the reaction CH3CH(CH3)OH* → CH3C(CH3)OH* + H* on Ru(0001) precovered with 1.3 dmpd per nm², 1.59 nm² cell, dmpd: 2,4-dimethylpentadienyl by optB88-vdW//rev-vdW-DF2 (remark: the same calculation in rev-vdW-DF2 missed its lab check on clean surfaces' barriers; the clean surface's cell may differ in width) -> change in apparent activation energy relative to the clean surface, both measured from the gas phase 0.12 eV
reaction Rh(CH2CHCH2)(CO)2* → Rh(CH2CHCH2)(CO)* + CO* on Si-terminated MnP-type RhSi(011) (axes b < a < c) precovered with 7.6 I per nm², surface cell area 1.58 nm² by r2SCAN+rVV10//rev-vdW-DF2 (remark: the same calculation in rev-vdW-DF2 missed its lab check on clean surfaces' barriers; it binds differently on the clean surface; the clean surface's value is doubtful) -> change in apparent activation energy relative to the clean surface, both measured from the gas phase 3.06 eV
splitting of surface-bound HI into hydrogen and iodine adatoms on the (110) face of molybdenum already carrying 12.5 CO per square nanometer, surface cell area 1.12 nm² by rev-vdW-DF2 (remark: this method missed its lab check on clean surfaces' barriers; the clean surface was searched harder than the layer; the saddle is mainly another motion than the bond's breaking; it binds differently on the clean surface; the clean surface's value is doubtful) -> change in apparent activation energy relative to the clean surface, both measured from the gas phase 1.43 eV
the reaction Rh(cod)(Cp)* + O* → Rh(cyclo[CH2CH2CHCHCH2CHCHCH])(Cp)* + OH* on Rh(211) precovered with 7.9 O per nm², 1.78 nm² cell, cod: 1,5-cyclooctadiene by optB88-vdW//rev-vdW-DF2 (remark: the same calculation in rev-vdW-DF2 missed its lab check on clean surfaces' barriers; the barrier may be too high, as the path starts above the reactants' lowest state; the layer rearranges into a higher form than its reference, and a lower one may exist; the clean surface's cell may differ in width; it binds differently on the clean surface) -> change in apparent activation energy relative to the clean surface, both measured from the gas phase 2.43 eV
step Cu(acac)2* → Cu(acac)* + acac* on the (001) face of θ-CuAl₂ with Al termination, precovered by 3.8 CH₃ adsorbates per nm², 1.83 nm² cell, acac: acetylacetonate by r2SCAN+rVV10//rev-vdW-DF2 (remark: the same calculation in rev-vdW-DF2 missed its lab check on clean surfaces' barriers; the surface itself rearranges; the search may have missed a lower arrangement of the layer; the clean surface's value is doubtful) -> change in apparent activation energy relative to the clean surface, both measured from the gas phase -0.21 eV
SiH₃Cl* → SiH₃* + Cl* step on Co/Si-terminated CoSi(100) carrying 3.2 preadsorbed N,N'-dimethylacetamidinate (Me-amd) ligands per nm², 1.56 nm² cell, Me-amd: N,N'-dimethylacetamidinate by optB88-vdW//rev-vdW-DF2 (remark: the same calculation in rev-vdW-DF2 missed its lab check on clean surfaces' barriers; the layer has a lower arrangement that the search missed; the clean surface's cell may differ in width) -> change in apparent activation energy relative to the clean surface, both measured from the gas phase 1.15 eV
surface reaction H₂O₂(ads) → 2 OH(ads) on Ir(111) with CH₂CHCH₂ preadsorbed at a coverage of 2.9 nm⁻², surface cell area 1.03 nm² by rev-vdW-DF2 (remark: this method missed its lab check on clean surfaces' barriers; it binds differently on the clean surface) -> change in apparent activation energy relative to the clean surface, both measured from the gas phase 0.05 eV
the reaction SiH3CH3* → SiH2CH3* + H* on Si-terminated IrSi(011) (axes b < a < c) precovered with 7.6 Si per nm², 1.57 nm² cell by r2SCAN+rVV10//rev-vdW-DF2 (remark: the same calculation in rev-vdW-DF2 missed its lab check on clean surfaces' barriers; the clean surface's value is doubtful) -> change in apparent activation energy relative to the clean surface, both measured from the gas phase 0.22 eV
reaction Ni(cyclo[C(CHCH3)CHCHCHCH])* → Ni* + cyclo[C(CHCH3)CHCHCHCH]* on Ni-terminated δ-Ni2Si(100) (axes b < a < c) precovered with 15.3 Si per nm², surface cell area 1.05 nm² by rev-vdW-DF2 (remark: this method missed its lab check on clean surfaces' barriers; the saddle has no imaginary mode on a rigid slab; DFT didn't follow the whole path; the saddle is mainly another motion than the bond's breaking; it binds differently on the clean surface) -> change in apparent activation energy relative to the clean surface, both measured from the gas phase 0.54 eV
the reaction AlCl2F* → AlCl2* + F* on Al/Ir-terminated IrAl(110) precovered with 11.7 F per nm², 1.02 nm² cell by r2SCAN+rVV10//rev-vdW-DF2 (remark: the same calculation in rev-vdW-DF2 missed its lab check on clean surfaces' barriers; the layer has a lower arrangement that the search missed; the surface itself rearranges; the layer rearranges into a higher form than its reference, and a lower one may exist; may include a further rebuilding of the surface; only an estimate, as no saddle converged; the clean surface's value is doubtful) -> change in apparent activation energy relative to the clean surface, both measured from the gas phase 0.74 eV
dissociation SiH₂Cl₂* → SiH₂Cl* + Cl* on the mixed Ni/Si-terminated NiSi(111) surface precovered with 1.9 dmap per nm², 1.54 nm² cell, dmap: 1-dimethylamino-2-propoxide by rev-vdW-DF2 (remark: this method missed its lab check on clean surfaces' barriers; the layer has a lower arrangement that the search missed; the barrier may be too high, as the path starts above the reactants' lowest state; only an estimate, as no saddle converged; the clean surface's cell may differ in width; the clean surface's value is doubtful; it binds differently on the clean surface) -> change in apparent activation energy relative to the clean surface, both measured from the gas phase 0.27 eV
the reaction MoO2Br2* → MoO2Br* + Br* on Si-terminated Mo3Si(110) precovered with 11.8 O per nm², 1.35 nm² cell by r2SCAN+rVV10//rev-vdW-DF2 (remark: the same calculation in rev-vdW-DF2 missed its lab check on clean surfaces' barriers; the layer has a lower arrangement that the search missed; the saddle has no imaginary mode on a rigid slab; the surface itself rearranges; the layer rearranges into a higher form than its reference, and a lower one may exist) -> change in apparent activation energy relative to the clean surface, both measured from the gas phase 0.62 eV
reaction Co(Me-amd)2* → Co(CH3NC(CH2)NCH3)(Me-amd)* + H* on Si-terminated CoSi2(111) precovered with 6.1 Co per nm², 1.49 nm² cell, Me-amd: N,N'-dimethylacetamidinate by r2SCAN+rVV10//rev-vdW-DF2 (remark: the same calculation in rev-vdW-DF2 missed its lab check on clean surfaces' barriers; may include the slab's own magnetism; the program warned about an electronic state; the clean surface was searched harder than the layer; may be bound too weakly, as this method favours another spin; it binds differently on the clean surface) -> change in apparent activation energy relative to the clean surface, both measured from the gas phase 0.38 eV
hydrogen transfer to the surface (SiH₃N(CH₃)₂* → SiH₂N(CH₃)₂* + H*) on Si-terminated TaSi₂(101̄2) with an initial Si adatom density of 11.8 nm⁻², surface cell area 1.53 nm² by optB88-vdW//rev-vdW-DF2 (remark: the same calculation in rev-vdW-DF2 missed its lab check on clean surfaces' barriers; the saddle has no imaginary mode on a rigid slab; it binds differently on the clean surface) -> change in apparent activation energy relative to the clean surface, both measured from the gas phase 0.99 eV
dissociation of WOF* into WF* and O* on the Si-terminated (112) surface of tetragonal WSi₂ precovered with 9.6 O atoms/nm², surface cell area 1.24 nm² by RPBE//rev-vdW-DF2 (remark: the layer has a lower arrangement that the search missed; the barrier may be too high, as the path starts above the reactants' lowest state; the saddle has no imaginary mode on a rigid slab; the surface itself rearranges; the layer rearranges into a higher form than its reference, and a lower one may exist; the search may have missed a lower arrangement of the layer; may include a further rebuilding of the surface; the barrier may be too low, as DFT didn't follow the whole path) -> change in apparent activation energy relative to the clean surface, both measured from the gas phase 1.21 eV
adsorbed SiH₃CH₃ splitting into adsorbed CH₃ and adsorbed SiH₃ on the Si-terminated (101̄2) facet of NbSi₂, precovered with 7.8 CH₃O nm⁻², surface cell area 1.53 nm² by r2SCAN+rVV10//rev-vdW-DF2 (remark: the same calculation in rev-vdW-DF2 missed its lab check on clean surfaces' barriers; the surface itself rearranges; the layer rearranges into a higher form than its reference, and a lower one may exist; the clean surface was searched harder than the layer; only an estimate, as no saddle converged; it binds differently on the clean surface) -> change in apparent activation energy relative to the clean surface, both measured from the gas phase 1.73 eV